*N2H4 → *NH2NH + *H on CH3*-precovered Ru(0001), 5.9 CH3* nm⁻², A = 1.02 nm² by harmonic transition-state theory on optB88-vdW//rev-vdW-DF2 (remark: the same calculation in rev-vdW-DF2 missed its lab check on clean surfaces' barriers; any barrier to entering the layer is left out) -> log10 γ (reaction probability per gas-phase collision with the surface, no blocking by the layer, 300 °C) 0.0
the reaction Ir(acac)(CO)2* → Ir(acac)(CO)* + CO* on Ir(111) precovered with 11.2 Al per nm², 1.61 nm² cell, acac: acetylacetonate by harmonic transition-state theory on RPBE//rev-vdW-DF2 (remark: the surface itself rearranges; the search may have missed a lower arrangement of the layer; a lower path, on which other bonds change too, may exist; DFT didn't follow the whole path; may be too fast, as any rise to the separated fragments isn't counted) -> log10 γ at 300 °C, γ = reaction probability per gas-surface collision 0.0
Rh(111) surface step N2H4(a) → NH2NH(a) + H(a) (1.9 MeCp/nm² preadsorbed), A = 1.57 nm² by harmonic transition-state theory on r2SCAN+rVV10//rev-vdW-DF2 (remark: the same calculation in rev-vdW-DF2 missed its lab check on clean surfaces' barriers; any barrier to entering the layer is left out; the slab's lower magnetic state isn't used) -> log10 γ (reaction probability per gas-phase collision with the surface, no blocking by the layer, 300 °C) 0.0
MoO2I2(a) → MoO2I(a) + I(a) on the Mo(321) surface with a preadsorbed aluminum density of 5.4 atoms/nm², A = 1.11 nm² by harmonic transition-state theory on rev-vdW-DF2 (remark: this method missed its lab check on clean surfaces' barriers; may be too fast, as any rise to the separated fragments isn't counted) -> log10 γ at 300 °C, γ = reaction probability per gas-surface collision 0.0